First-principles data

D022 HfGa3, hafnium 4f core state, reference: hafnium, in space group 194 by r2SCAN => core-level binding energy referenced to the Fermi level 14.23 eV, core-level shift (CLS) 0.03 eV, initial-state term of the binding energy shift ΔE_B -0.07 eV, screening contribution to ΔE_B 0.09 eV
Cs3Y2I9 (space group P63/mmc, No. 194) by r²SCAN and r²SCAN+rVV10 (remark: has imaginary modes) => ε_s 7.8
Cu2MnGaS4 (space group I-42m), at 300 K by r2SCAN (remark: metallic, and in good metals electrons carry most of the heat; the lattice part leaves out scattering by electrons, so may be too high) => lattice thermal conductivity along the a axis within a single 100 nm grain 5.1 W/m-K, phonon thermal conductivity in the b direction inside one 100 nm grain 5.1 W/m-K, intragranular κ_lat along the c axis (grain size 100 nm) 4.9 W/m-K
PdRhO2 (space group R-3m) by r2SCAN => temperature coefficient of resistance (TCR) at 300 K 0.36 % per K, ρ(77 K) 2.6 micro-ohm cm, lowest 8 nm nanowire resistivity among the three axes at 300 K 16 micro-ohm cm, current-weighted carrier mean free path ℓ (300 K) 19 nm, Drude momentum relaxation time at 300 K 32 fs, electronic contribution to the thermal conductivity at 300 K (Wiedemann–Franz law) 54 W/m-K
Rb2AgTaS4 (space group Fddd), holes by HSE06 + spin-orbit coupling => maximum PF/τ at 300 K 12 ×10¹⁰ W/(m K² s), maximum PF/τ at 600 K 27 ×10¹⁰ W/(m K² s), maximum PF/τ at 900 K 38 ×10¹⁰ W/(m K² s)
TlBSe3 (space group Cc, No. 9), p-type conduction by r²SCAN + spin-orbit coupling (remark: The undoped crystal's own electrons and holes change the coefficient by 10 μV/K or more up to 10¹⁸ per cm³ at 900 K, and the second set's often at heavier doping and lower temperature too. Those values hang on the gap, and on giving electrons and holes the same relaxation time. r2SCAN usually makes a gap too narrow. HSE06 gives these bands a gap of 1.56 eV) => maximum PF/τ at 300 K 5.6 ×10¹⁰ W/(m K² s), maximum PF/τ at 600 K 14 ×10¹⁰ W/(m K² s), maximum PF/τ at 900 K 21 ×10¹⁰ W/(m K² s)
YbAuIn (space group P-62m, No. 189) by r2SCAN => average on-site force constant of Yb 70 N/m, average on-site force constant of Au 78 N/m, average on-site force constant of In 83 N/m
K5AuO2Te (space group P4/mmm), at 300 K by r²SCAN+rVV10 => cutoff frequency for 50% of the phonon heat transport in 100 nm grains 49 1/cm, cutoff frequency for 90% of the phonon heat transport in 100 nm grains 124 1/cm
cesium bromate (CsBrO3) (space group R3m, No. 160) by r2SCAN (remark: signs depend on the cell's orientation) => Pockels coefficient r33 -1.66 pm/V, Pockels coefficient r51 0.64 pm/V, Pockels coefficient r13 0.57 pm/V, Pockels coefficient r22 -0.49 pm/V
CuBe2GaTe4 (space group I-42m, No. 121) by HSE06 + spin-orbit coupling => σ_a/τ (undoped, 900 K) 0.00067 ×10¹⁸ per Ω m s, relaxation-time-normalized electrical conductivity of the undoped crystal parallel to the c axis at 900 K 0.00070 ×10¹⁸ per Ω m s
Zr2TiO6 (space group P42/mnm, No. 136) by r2SCAN => orientationally averaged clamped-ion permittivity 5.30, average static dielectric constant 64.0, average polar phonon energy 85 meV, mean phonon energy 45 meV
AuSiP (space group R3m) by r2SCAN => average on-site force constant of Au 95 N/m, average on-site force constant of Si 246 N/m, average on-site force constant of P 249 N/m